amorphous SiO₂ film surface with an areal OH density of 4.1/nm², reaction O-H* + Ru(tmm)(CO)3 → O-Ru(CO)3(tmm·H)* (Ru(tmm)(CO)3 = tricarbonyl(trimethylenemethane)ruthenium) at a full inhibitor layer of methanesulfonic acid (bound by MeSO3H + OH* → CH3SO3* + H2O; 3.4 per nm²), less one molecule per cell,, cell footprint 1.45 nm², gas pressure set to 10 Pa
functional: transition-state theory on optB88-vdW//r2SCAN+rVV10
remark: not checked against measurements; from a constrained structure, not a true saddle; one patch of a glass that a learned potential made; the product can fall back, so it assumes a further step that takes 1 s; the slab has a lower form; with estimated vibrations
base-10 logarithm of the per-site net rate in s⁻¹ at 150 °C, assuming no competing reactions: -11.5
base-10 logarithm of the per-site net rate in s⁻¹ at 250 °C, assuming no competing reactions: -12.0
base-10 logarithm of the per-site net rate in s⁻¹ at 350 °C, assuming no competing reactions: -12.4

bare W(110), reaction MoCl5 → MoCl4* + Cl* at a full inhibitor layer of methanesulfonic acid (bound by MeSO3H → CH3SO3* + ½ H2; 6.1 per nm²), less one molecule per cell,, 1.48 nm² cell, gas at 10 Pa
functional: transition-state theory on rev-vdW-DF2//r2SCAN+rVV10
remark: not checked against measurements; from a constrained structure, not a true saddle; the inhibitors move aside, over an unknown barrier; the product can fall back, so it assumes a further step that takes 1 s; with estimated vibrations
base-10 logarithm of the per-site net rate in s⁻¹ at 250 °C, assuming no competing reactions: -10.5
base-10 logarithm of the per-site net rate in s⁻¹ at 400 °C, assuming no competing reactions: -6.4
base-10 logarithm of the per-site net rate in s⁻¹ at 550 °C, assuming no competing reactions: -5.7

amorphous Si₃N₄, surface groups: 4.3 NH₂/nm² + 4.3 NH/nm², reaction [C5H7O2]* + HfI4 → I* + [C5H7O2]HfI3 at a full inhibitor layer of acetylacetone (enol) (bound by Hacac + NH2* → C5H7O2* + NH3; 3.4 per nm²), cell footprint 1.16 nm², gas pressure set to 10 Pa
functional: transition-state theory on optB88-vdW//r2SCAN+rVV10
remark: not checked against measurements; a higher saddle may lie on the way; its edge-sharing tetrahedra may be unusually reactive; one patch of a glass that a learned potential made; the slab has a lower form; with estimated vibrations
base-10 logarithm of the per-site net rate in s⁻¹ at 150 °C, assuming no competing reactions: -32.5
base-10 logarithm of the per-site net rate in s⁻¹ at 250 °C, assuming no competing reactions: -25.2
base-10 logarithm of the per-site net rate in s⁻¹ at 350 °C, assuming no competing reactions: -21.6

bare Ru(0001), reaction Si(nPr)(OMe)3 → Si(nPr)(OMe)2* + OMe* (Si(nPr)(OMe)3 = trimethoxy(propyl)silane), 1.01 nm² cell, gas at 10 Pa
functional: transition-state theory on r2SCAN+rVV10
remark: this method missed its lab check on sticking probabilities; the product can fall back, so it assumes a further step that takes 1 s
base-10 logarithm of the per-site net rate in s⁻¹ at 150 °C, assuming no competing reactions: 4.3
base-10 logarithm of the per-site net rate in s⁻¹ at 250 °C, assuming no competing reactions: 4.0
base-10 logarithm of the per-site net rate in s⁻¹ at 350 °C, assuming no competing reactions: 2.1
base-10 logarithm of the per-site net rate in s⁻¹ at 450 °C, assuming no competing reactions: -0.5

bare Mo(110), reaction MoCl5 → MoCl4* + Cl* at a full inhibitor layer of CF3COOH (bound by CF3COOH → C2OF3* + O* + ½ H2; 3.9 per nm²), 1.54 nm² cell, gas at 10 Pa
functional: transition-state theory on rev-vdW-DF2//r2SCAN+rVV10
remark: not checked against measurements; a product has no bond to the surface, and might desorb; from a constrained structure, not a true saddle; the inhibitors move aside, over an unknown barrier; the product can fall back, so it assumes a further step that takes 1 s; with estimated vibrations
base-10 logarithm of the per-site net rate in s⁻¹ at 250 °C, assuming no competing reactions: -2.7
base-10 logarithm of the per-site net rate in s⁻¹ at 400 °C, assuming no competing reactions: -5.3
base-10 logarithm of the per-site net rate in s⁻¹ at 550 °C, assuming no competing reactions: -6.9

amorphous HfO₂ film surface with an areal OH density of 6.7/nm², reaction O-H* + Hf(NEtMe)4 → O-Hf(NEtMe)3* + HNEtMe (Hf(NEtMe)4 = tetrakis(ethylmethylamido)hafnium) at a full inhibitor layer of (dimethylamino)trimethylsilane (bound by SiMe3(NMe2) + H* → SiC3H9* + C2H7N; 2.5 per nm²), cell footprint 1.19 nm², gas pressure set to 10 Pa
functional: transition-state theory on rev-vdW-DF2//r2SCAN+rVV10
remark: not checked against measurements; a surface atom is drawn up, over an unknown barrier; from a constrained structure, not a true saddle; one patch of a glass that a learned potential made; other bonds change too; the top may be a constrained point on the way into the layer; with estimated vibrations
base-10 logarithm of the per-site net rate in s⁻¹ at 150 °C, assuming no competing reactions: -16.7
base-10 logarithm of the per-site net rate in s⁻¹ at 250 °C, assuming no competing reactions: -14.9
base-10 logarithm of the per-site net rate in s⁻¹ at 350 °C, assuming no competing reactions: -13.7

amorphous Al2O3 with 7.2 OH per nm², reaction O-H* + MoOCl4 → O-MoOCl3* + HCl at a full inhibitor layer of bis(dimethylamino)dimethylsilane (bound by SiMe2(NMe2)2 + H* → SiC4H12N* + C2H7N; 1.8 per nm²), 1.11 nm² cell, gas at 10 Pa
functional: transition-state theory on r2SCAN+rVV10
remark: not checked against measurements; from a constrained structure, not a true saddle; one patch of a glass that a learned potential made; the products lie above the transition state; the slab has a lower form; with estimated vibrations
base-10 logarithm of the per-site net rate in s⁻¹ at 250 °C, assuming no competing reactions: 4.1
base-10 logarithm of the per-site net rate in s⁻¹ at 400 °C, assuming no competing reactions: 4.0
base-10 logarithm of the per-site net rate in s⁻¹ at 550 °C, assuming no competing reactions: 3.7